| Crystal | Symmetry | Functional | Result |
|---|---|---|---|
| monoclinic Ba$_3$O$_{20}$Si$_4$TeZn$_6$ | No. 12 | r2SCAN shifted to the HSE06 gap | direct absorption edge (α = 1 μm⁻¹) 5.59 eV; calculated excess of the optical onset over the energy gap 0.88 eV; direct absorption edge (α = 10 μm⁻¹) 6.09 eV; absorption coefficient at 589 nm from direct transitions 0.00 per μm; ideal solar conversion efficiency of a 0.5 micron thick PV cell without phonon-assisted absorption 0.0 % |
| orthorhombic Ga$_2$LaPdPt$_2$ | No. 65 | r2SCAN meta-GGA | D(E$_F$) with spin-orbit interaction 0.39 per eV per atom |